Simulation summary

Compound  Symmetry  Case  Functional  Remark  Result
IrRu<sub>3</sub>  No. 194  -  WC  -  mean density of states in a window of roughly ±0.2 eV centred on E<sub>F</sub> 0.863 states/eV per atom
GaSn<sub>2</sub>  No. 12  -  r2SCAN+D3(BJ)-ATM  -  mean density of states in a window of roughly ±0.2 eV centred on E<sub>F</sub> 0.461 states/eV per atom; mean Fermi speed 12.58 10⁵ m/s
Ta2CuPdAl2  C2/m  -  HSE  -  mean density of states in a window of roughly ±0.2 eV centred on E<sub>F</sub> 0.451 states/eV per atom
BaAgZn<sub>2</sub>  No. 166  -  r²SCAN  -  mean density of states in a window of roughly ±0.2 eV centred on E<sub>F</sub> 0.629 states/eV per atom; mean Fermi speed 5.330 10⁵ m/s; direction-averaged Drude plasma frequency 4.961 eV; ω<sub>p</sub> (basal plane) 5.630 eV; unscreened plasma frequency along c 3.230 eV; product of resistivity and electron mean free path, averaged over directions 14.44 10⁻¹⁶ Ω m²
Hg<sub>2</sub>SeTe  No. 59  -  r²SCAN  doubtful  mean density of states in a window of roughly ±0.2 eV centred on E<sub>F</sub> 0.474 states/eV per atom
IrPtCu<sub>2</sub>  No. 99  keeping the IrNiCu<sub>2</sub> lattice  WC  -  mean density of states in a window of roughly ±0.2 eV centred on E<sub>F</sub> 0.845 states/eV per atom; mean Fermi speed 3.742 10⁵ m/s
Ti2VSi3  Amm2  -  HSE  -  mean density of states in a window of roughly ±0.2 eV centred on E<sub>F</sub> 0.327 states/eV per atom
ScTiFe<sub>4</sub>  No. 216  -  LDA (VWN)  doubtful  mean density of states in a window of roughly ±0.2 eV centred on E<sub>F</sub> 0.874 states/eV per atom; spin polarisation of the electronic states near the Fermi level 16.51 %; max. atomic spin moment m<sub>s</sub> 1.793 μB
Mo<sub>4</sub>CuGa  No. 97  -  TM  -  mean density of states in a window of roughly ±0.2 eV centred on E<sub>F</sub> 0.652 states/eV per atom
MgRuAgSi  No. 216  -  SCAN  -  mean density of states in a window of roughly ±0.2 eV centred on E<sub>F</sub> 0.443 states/eV per atom; mean Fermi speed 6.587 10⁵ m/s
SrRhGe3  I4mm  at 2.5 GPa  r2SCAN+SOC  -  mean density of states in a window of roughly ±0.2 eV centred on E<sub>F</sub> 0.333 states/eV per atom
Cu<sub>2</sub>Au<sub>2</sub>Ag  No. 15  (001) biaxial strain, ε = +1.5%  GGA-PBEsol  -  mean density of states in a window of roughly ±0.2 eV centred on E<sub>F</sub> 0.285 states/eV per atom; energy relative to the unstrained structure 3.950 meV atom⁻¹; mean in-plane stress (negative in compression) 2.720 GPa
LuCuIn<sub>3</sub>  No. 107  -  HSEsol  -  mean density of states in a window of roughly ±0.2 eV centred on E<sub>F</sub> 0.194 states/eV per atom
Pd<sub>7</sub>In  No. 225  -  vdW-DF-C09  doubtful  mean density of states in a window of roughly ±0.2 eV centred on E<sub>F</sub> 1.383 states/eV per atom
TaGe<sub>2</sub>  No. 180  pressure: 5 GPa  r²SCAN  -  mean density of states in a window of roughly ±0.2 eV centred on E<sub>F</sub> 0.344 states/eV per atom
PtTe<sub>5</sub>  No. 10  under +1.12% shear between [010] and [100]  r²SCAN  -  mean density of states in a window of roughly ±0.2 eV centred on E<sub>F</sub> 0.231 states/eV per atom; energy relative to the unstrained structure 0.355 meV atom⁻¹; τ 0.351 GPa
CoPt<sub>2</sub>Pd  No. 123  -  LDA  -  mean density of states in a window of roughly ±0.2 eV centred on E<sub>F</sub> 1.135 states/eV per atom; mean Fermi speed 3.759 10⁵ m/s; spin polarisation of the electronic states near the Fermi level -13.26 %; max. atomic spin moment m<sub>s</sub> 1.833 μB
RuCu<sub>3</sub>  No. 221  -  r2SCAN+rVV10  doubtful  mean density of states in a window of roughly ±0.2 eV centred on E<sub>F</sub> 0.804 states/eV per atom; mean Fermi speed 3.034 10⁵ m/s
Pt<sub>2</sub>NiGa  No. 123  -  r²SCAN  -  mean density of states in a window of roughly ±0.2 eV centred on E<sub>F</sub> 0.453 states/eV per atom; mean Fermi speed 3.744 10⁵ m/s; spin polarisation of the electronic states near the Fermi level -51.87 %; max. atomic spin moment m<sub>s</sub> 0.705 μB
TiRuRh<sub>2</sub>  No. 123  -  LAK  -  mean density of states in a window of roughly ±0.2 eV centred on E<sub>F</sub> 1.066 states/eV per atom; mean Fermi speed 3.900 10⁵ m/s
Eu<sub>2</sub>GaAl  No. 160  -  LDA (VWN)  -  mean density of states in a window of roughly ±0.2 eV centred on E<sub>F</sub> 1.981 states/eV per atom; mean Fermi speed 1.088 10⁵ m/s; spin polarisation of the electronic states near the Fermi level 63.62 %; max. atomic spin moment m<sub>s</sub> 6.829 μB
AgGaGe<sub>5</sub>  No. 123  -  HISS+SOC  -  mean density of states in a window of roughly ±0.2 eV centred on E<sub>F</sub> 0.307 states/eV per atom
Sn<sub>2</sub>PbSi  No. 187  -  GGA-PBEsol  -  mean density of states in a window of roughly ±0.2 eV centred on E<sub>F</sub> 0.229 states/eV per atom; G<sub>Hill</sub> 17.82 GPa; polycrystalline Young's modulus (Hill) 47.11 GPa; c<sub>11</sub> 66.11 GPa; c<sub>12</sub> 34.32 GPa; c<sub>13</sub> 27.92 GPa
Y<sub>2</sub>CuZn  No. 123  -  HSE  -  mean density of states in a window of roughly ±0.2 eV centred on E<sub>F</sub> 0.592 states/eV per atom; mean Fermi speed 4.371 10⁵ m/s; G<sub>Hill</sub> 36.69 GPa; polycrystalline Young's modulus (Hill) 92.43 GPa; c<sub>11</sub> 108.6 GPa; c<sub>12</sub> 40.32 GPa
Ti<sub>2</sub>HfRh<sub>3</sub>  No. 123  -  HSEsol  -  mean density of states in a window of roughly ±0.2 eV centred on E<sub>F</sub> 0.561 states/eV per atom
Sc<sub>2</sub>Ni<sub>2</sub>Ge  No. 71  (010) biaxial strain, ε = +2%  MS1  -  mean density of states in a window of roughly ±0.2 eV centred on E<sub>F</sub> 0.660 states/eV per atom
AgInTe<sub>2</sub>  No. 160  -  r²SCAN  -  mean density of states in a window of roughly ±0.2 eV centred on E<sub>F</sub> 0.131 states/eV per atom; total-energy difference E − E_I-42d 62.90 meV atom⁻¹
Ni<sub>4</sub>N  No. 221  -  LDA  -  mean density of states in a window of roughly ±0.2 eV centred on E<sub>F</sub> 1.649 states/eV per atom; spin polarisation of the electronic states near the Fermi level -46.67 %; max. atomic spin moment m<sub>s</sub> 0.615 μB
Ni4Zn3Al  I4/mmm  -  r²SCAN  -  mean density of states in a window of roughly ±0.2 eV centred on E<sub>F</sub> 0.341 states/eV per atom
LuScZnIn  No. 139  -  LDA+SOC  -  mean density of states in a window of roughly ±0.2 eV centred on E<sub>F</sub> 0.746 states/eV per atom
TaZrCrMo<sub>3</sub>  No. 160  -  GGA-PBEsol  -  mean density of states in a window of roughly ±0.2 eV centred on E<sub>F</sub> 0.683 states/eV per atom; G<sub>Hill</sub> 64.92 GPa; polycrystalline Young's modulus (Hill) 177.7 GPa; c<sub>11</sub> 328.6 GPa; c<sub>12</sub> 185.8 GPa; c<sub>13</sub> 174.7 GPa
MoIr<sub>3</sub>  No. 221  -  GGA-PBEsol  -  mean density of states in a window of roughly ±0.2 eV centred on E<sub>F</sub> 0.773 states/eV per atom; mean Fermi speed 4.778 10⁵ m/s; direction-averaged Drude plasma frequency 6.327 eV; product of resistivity and electron mean free path, averaged over directions 7.285 10⁻¹⁶ Ω m²